amorphous SiO2 with an areal OH density of 4.1 groups/nm², reaction O-H* + O-Mn(C5H5)* → (O)2Mn* + CpH (later ligand exchange; following O-H* + MnCp2 → O-Mn(C5H5)* + CpH; the grafted Mn is bonded to one O and one OH of the surface), periodic surface cell, 1.45 nm² by transition-state theory on RPBE//r2SCAN+rVV10 (remark: r2SCAN+rVV10 missed its lab check on barriers; one patch of a glass that a learned potential made) -> log10 of the rate coefficient for crossing the barrier, in s⁻¹, at 100 °C 5.3, log10 of the rate coefficient for crossing the barrier, in s⁻¹, at 200 °C 6.8, log10 of the rate coefficient for crossing the barrier, in s⁻¹, at 300 °C 7.8, log10 of the rate coefficient for crossing the barrier, in s⁻¹, at 400 °C 8.6
β-Si3N4(0001) (NH2: 6.0 nm⁻², NH: 6.0 nm⁻²), etch step (*N)HfF3 + HF(g) + H2O(g) → *NH + HfF4(g) + H2O(g) (HF breaking the last Hf-N back bond, with H2O as the proton's relay; once the site has reacted with 2 HF; Hf in place of the reacting Si atom; the site also has a dative bond to *NH2), supercell cross-section 1.50 nm² by transition-state theory on HSE06-D3(BJ)//r2SCAN+rVV10 (remark: r2SCAN+rVV10 missed its lab check on barriers; a higher saddle may lie on the way; the products lie above the transition state) -> log10 of the forward rate constant (s⁻¹) at 25 °C, starting from the adsorbed reactant -7.2, log10 of the forward rate constant (s⁻¹) at 250 °C, starting from the adsorbed reactant 1.1, log10 of the forward rate constant (s⁻¹) at 600 °C, starting from the adsorbed reactant 5.4